Simulation summary

formula & system & functional & remark & quadrupole coupling C_Q of ¹⁷O [MHz] & field-gradient asymmetry η \\
\hline
amorphous In-Ga oxide (In:Ga = 3:1) & O atom (bonded to 3 In and 1 Ga at 1.88 to 2.20 Å), defect-free, quenched sample 3 & DFT-r2SCAN & such values missed their lab check; a learned potential made the glass & 2.94 & 0.79 \\